DFT results

TiAgZnAl (F-43m) by AM05 => electronic density of states near the Fermi level (within about 0.2 eV) 0.821 states/eV per atom, Fermi velocity averaged over the Fermi surface 2.402 10⁵ m/s
CaAg5 (P6/mmm, hexagonal) by HSE => electronic density of states near the Fermi level (within about 0.2 eV) 0.304 states/eV per atom
PtCoO2 (R-3m) by optB86b-vdW (remark: doubtful: the average over energy may be far from the value at the Fermi level itself, and can even change the other way) => electronic density of states near the Fermi level (within about 0.2 eV) 0.213 states/eV per atom
Mn2PtGe (P4/mmm, tetragonal), under uniaxial strain of -3.6% in the [100] direction, other dimensions fixed by WC => electronic density of states near the Fermi level (within about 0.2 eV) 0.784 states/eV per atom, Fermi velocity averaged over the Fermi surface 2.502 10⁵ m/s, degree of spin polarisation around E_F -29.83 %, max. atomic spin moment m_s 3.024 Bohr magnetons
NbCo4Ga (F-43m, cubic) by GGA-PBEsol => electronic density of states near the Fermi level (within about 0.2 eV) 1.163 states/eV per atom, G_VRH 92.52 GPa, Hill Young's modulus E_H 246.3 GPa, elastic stiffness constant C11 341.6 GPa, elastic stiffness constant C12 193.1 GPa, elastic stiffness constant C44 107.2 GPa
Mo4W5 (P-3m1, trigonal), applied [1-100]–[0001] shear of +4.5% by HSE => electronic density of states near the Fermi level (within about 0.2 eV) 0.370 states/eV per atom, tangential stress 7.765 GPa
RuCu2Al3 (P4/mmm, tetragonal) by HSE => electronic density of states near the Fermi level (within about 0.2 eV) 0.140 states/eV per atom
Y4AsP2Se (P2/m) by r2SCAN+D3(BJ) => electronic density of states near the Fermi level (within about 0.2 eV) 0.208 states/eV per atom
Sc3Ni2Zn (P4/mmm, tetragonal) by vdW-DF-cx => electronic density of states near the Fermi level (within about 0.2 eV) 0.654 states/eV per atom
ZrIrZnIn (F-43m, cubic), uniaxially strained by +1% along [110] by r²SCAN => electronic density of states near the Fermi level (within about 0.2 eV) 0.178 states/eV per atom, Fermi velocity averaged over the Fermi surface 2.660 10⁵ m/s, strain-induced change in total energy 0.205 meV per atom, uniaxial stress σ (positive in tension) 0.476 GPa
La2PdSi (Amm2), on the lattice of La2CuSi by r²SCAN => electronic density of states near the Fermi level (within about 0.2 eV) 0.780 states/eV per atom, Fermi velocity averaged over the Fermi surface 2.499 10⁵ m/s, intraband plasma frequency ω_p (isotropic average) 2.416 eV, mean ρ_0 × λ over crystal directions 26.03 10⁻¹⁶ Ω m²
WMoSiGe3 (Cm, monoclinic), uniaxially strained by +1% along [100] by HSE => electronic density of states near the Fermi level (within about 0.2 eV) 0.083 states/eV per atom, strain-induced change in total energy 1.885 meV per atom, uniaxial stress σ (positive in tension) 4.130 GPa